Simulation summary

| Crystal | System | Theory | Interatomic distance between bonded Al and C atoms [Å] | Interatomic distance between bonded Al and Cl atoms [Å] | Al–N(surf) bond length [Å] | Perpendicular height above the outermost heavy atom of the adsorbate-free substrate [Å] |
|---|---|---|---|---|---|---|
| Si(100)-2×1 surface saturated with H–Si–Si–NH2 dimers, all oriented the same way within a row | Al atom (bonded to 2 C and Cl, and to N of the surface) of intact adsorbed AlMe2Cl, at a coverage of 0.85/nm² | r²SCAN+rVV10 | 1.96 | 2.19 | 2.01 | 1.7 |